Calculated properties

- α-cristobalite SiO<sub>2</sub>(101) surface with 4.9 NH<sub>2</sub> groups per nm², surface Si atom (bonded to 3 O, and to O of the adsorbate; 1.5 Å below the adsorbate-free surface's top heavy atom) beside reacted atomic O (turned into H2NO (with NH2 from the slab, on Si)), coverage 0.61 × 10¹⁴ cm⁻²: r2SCAN+rVV10 (remark: one of several forms of this termination; the surface is metastable, as it has a lower form; other products may be lower) shortest bond length Si-O 1.61 Å, longest bond length Si-O 1.62 Å, bond length Si-O (to the adsorbate) 1.64 Å